DFT results

wurtzite gallium nitride, fluorine interstitial, total magnetization (μB): 0 for q = +1, 1 for q = 0; DD-r2SCAN (remark: one charge is never the lowest (negative U); from an extrapolated curve; such values missed their lab check); Franck–Condon relaxation energy in charge state +1 after a vertical transition from charge state 0 1.63 eV; Franck–Condon relaxation energy in charge state 0 after a vertical transition from charge state +1 3.69 eV
4H-silicon carbide (No. 186), carbon–silicon divacancy, Si at the h site, C at the k site, total moment 2 μB for q = 0 and 1 μB for q = -1, metastable geometry for q = -1; HSE06 (remark: the spin is unsure; such values missed their lab check); Franck–Condon relaxation energy in charge state 0 after a vertical transition from charge state -1 0.33 eV; Huang–Rhys factor on the q = 0 potential energy surface, starting from the q = -1 structure 5.6; effective harmonic phonon energy of the q = 0 potential energy curve in the 0/-1 configuration coordinate diagram 50 meV; Franck–Condon relaxation energy in charge state -1 after a vertical transition from charge state 0 0.35 eV; Huang–Rhys factor on the q = -1 potential energy surface, starting from the q = 0 structure 5.4; effective harmonic phonon energy of the q = -1 potential energy curve in the 0/-1 configuration coordinate diagram 55 meV